First-principles data

Formula	Symmetry	System	Method	Theoretical smallest direct gap [eV]
ordered Sn$_{0.5}$Ge$_{0.5}$O$_2$	#47	-	HSE03	2.560
TlTaSe$_3$	#62	-	HSE06 hybrid DFT	0.954
ordered Mg$_{0.5}$Cd$_{0.5}$S	#33	-	HSE06 hybrid DFT	3.335
IrPTe	#31	-	HSE06 hybrid DFT	1.869
Mg$_2$C$_3$	#12	(010)-oriented surface, 11.6 Å film	DFT-LDA	1.787
BaCdO2	Pnma	-	GGA-PBEsol	1.057
Sn$_3$SeTe$_2$	#164	(11-20)-oriented surface, 8.7 Å film	MGGAC	1.026
NaSrAs	F-43m	(110) surface, 12.6 Å film	HISS+SOC	1.691